compound & space group & functional & shear elastic modulus [GPa] & Young's modulus [GPa] & Poisson ratio (ν) & mass per unit volume [g/cm³] & bulk modulus of elasticity [GPa] & universal anisotropy \\
\hline
tetragonal Ca$_2$MgAu & P4/mmm & r2SCAN & 17.2 & 44.2 & 0.29 & 4.61 & 32.7 & 1.6 \\